First-principles data

Q: What does r2SCAN+rVV10 give for the (110) surface of Ca2Sb2O7 [Imma] (remark: may be polar)?
A: The γ_surf is 1.8 J/m2.